First-principles data

compound & case & theory & remark & result \\
\hline
OH-covered monoclinic HfO2(-111) (2.3 terminal OH nm⁻², 2.3 bridging OH nm⁻²) & band of the O-H stretch of hydrogen-bonded OH bonded to two Hf (one mode per cell) at the reacting site before the step O-H* + GaEt3 → O-GaEt2* + C2H6, cell area 1.3 nm² & DFT (PBEsol) & not checked against measurements; rough, from few k-points & I_IR per cell (in-plane, x + y) 2500 km/mol \\
α-cristobalite SiO2(101) with 4.9 single silanols per nm² & band of the rock of CH2 bonded to C and N (mixed with the rock of CH3 bonded to C; the 3rd highest in wavenumber of 3 such; 3 modes per cell) at the reacting site after the step O-H* + Hf(NEt2)4 → O-Hf(NEt2)3* + HNEt2, 1.6 nm² cell & DFT (PBEsol) & not checked against measurements; the product may have lower forms; rough, from few k-points & I_IR per cell (in-plane, x + y) 20 km/mol \\
hydroxylated α-Al2O3(0001), with 15.3 bridging OH per nm² & band of the umbrella of CH3 bonded to Si (2 modes per cell) at the reacting site before the step O-H* + O-SiMe2(NMe2)* → (O)2SiMe2* + HNMe2 (earlier: SiMe2(NMe2)2 binds at O-H and loses NMe2 as HNMe2), 1.4 nm² cell & DFT (PBEsol) & not checked against measurements & infrared intensity per cell for polarization perpendicular to the surface 19 km/mol \\
clean Mo(110) & band of the symmetric N-H stretch of NH2 bonded to two Mo (2 modes per cell) at the reacting site after the step N2H4 → NH2* + NH2* (N2H4 dissociates at its N-N bond), cell area 1.1 nm² & r2SCAN+rVV10 & not checked against measurements; the product may have lower forms & infrared intensity per cell for polarization perpendicular to the surface 0.8 km/mol \\